Pd2SnAs (space group P21/c) | r2SCAN | electrons per atom (filled shells, As 4s) 1.7 | band centre from the Fermi level (filled shells, As 4s) -11.41 eV | electrons per atom (filled shells, As 4p) 3.4 | band centre from the Fermi level (filled shells, As 4p) -4.05 eV
Y2Co2Zn intermetallic (space group P4/mbm) | r2SCAN | net magnetic moment 0.00 μB/atom
C4H10NO5P (space group P-1) | r2SCAN+rVV10 | mean Bader basin volume (C) 7.8 Å³ | mean Bader basin volume (H) 5.6 Å³ | mean Bader basin volume (P) 3.0 Å³ | mean Bader basin volume (O) 15.3 Å³ | mean Bader basin volume (N) 14.5 Å³
Ca2Co2Ga3 intermetallic (space group C2/m) | r2SCAN | net magnetic moment 0.00 μB/atom